DFT results

PdAgZn4 [C2/m] by r²SCAN → R(450 nm) 54 %, R(550 nm) 70 %, R(633 nm) 77 %, R(650 nm) 78 %